Compound; System; Theory; Remark; Hf 6s contribution to the orbital from which the electron is removed in vertical ionisation [%]; Hf 5d contribution to the orbital from which the electron is removed in vertical ionisation [%]; Proportion of the orbital losing an electron on vertical ionization that is not described by the free atoms' occupied shells [%]; √⟨r²⟩ of the orbital emptied upon vertical ionization [angstrom]
gaseous Hf(NMe2)2; name: bis(dimethylamido)hafnium; ωB97M-V//ωB97X-D3(BJ); -; 59; 33; 4; 1.9
gaseous HfMe2; name: dimethylhafnium; ωB97M-V//ωB97X-D3(BJ); the spin-orbit correction may lower a closed shell slightly too much; 50; 40; 5; 1.8